DFT results

At the PET-OMat-S (machine-learned potential) level, a neutral Al interstitial in LaCu4Al8 in Immm (26-atom cell, from the pure elements) (remark: doubtful: a label or description may not fit the structure that was computed) shows a ΔE_f of 2.3 eV.